Crystal; Symmetry; System; Method; Remark; Average DOS within approximately ±0.4 eV of the Fermi level [states/eV per atom]; Spin polarisation near the Fermi level [%]; Total spin magnetic moment of the cell [Bohr magnetons]; Largest single-site spin moment (m_max) [Bohr magnetons]
orthorhombic FeCoAl2; Pmma; Ga substituting for Al (next to 2 Co and 6 Fe), 1 out of 16; r²SCAN; doubtful: the cells may be in different spin or electronic states, so their differences needn't come from the stated change; 0.472; -25.71; 6.788; 1.890